Task: estimate the r2SCAN+rVV10 result for a free-standing (111) film of 3 cation layers cut from monoclinic (P21/c) ZrO2 (with 4 × (O replaced by 2 F) on each face per 49 Å² cell) (remark: not checked against measurements).
Answer: change from the bulk in the spacing between cation layers 1 and 2 (counted from the surface, mean of both faces) 2.9 %

Task: estimate the r2SCAN+rVV10 result for a free-standing (011) slab of antipolar orthorhombic (Pbca) Hf₀.₅Zr₀.₅O₂ with 3 cation layers (Miller indices referred to a 10.0 × 5.2 × 5.1 Å cell, alternating Hf and Zr planes, clean surface) (remark: this method missed its lab check; the film left that phase as it relaxed, and what it became depends on the search).
Answer: change from the bulk in the spacing between cation layers 1 and 2 (counted from the surface, mean of both faces) -13.6 %

Task: estimate the r2SCAN+rVV10 result for an isolated HfO₂(100) slab of 8 cation layers cleaved from the bulk polar orthorhombic Pmn21 phase (hkl in the 3.4 × 5.1 × 3.8 Å cell setting, 2 H₂O/39 Å² adsorbed on each face) (remark: not checked against measurements).
Answer: change from the bulk in the spacing between cation layers 1 and 2 (counted from the surface, mean of both faces) -4.8 %, change from the bulk in the spacing between cation layers 2 and 3 (counted from the surface, mean of both faces) 2.0 %, change from the bulk in the spacing between cation layers 3 and 4 (counted from the surface, mean of both faces) -1.3 % and change from the bulk in the spacing between cation layers 4 and 5 (counted from the surface, mean of both faces) 1.3 %

Q: What does r2SCAN+rVV10 give for an isolated slab of 6 cation layers cleaved from bulk rutile SnO₂ (P42/mnm) along the (110) plane (clean surface, 2×1 supercell) (remark: this method missed its lab check)?
A: The change from the bulk in the spacing between cation layers 1 and 2 (counted from the surface, mean of both faces) is 1.2 %, the change from the bulk in the spacing between cation layers 2 and 3 (counted from the surface, mean of both faces) is -0.1 % and the change from the bulk in the spacing between cation layers 3 and 4 (counted from the surface, mean of both faces) is -0.1 %.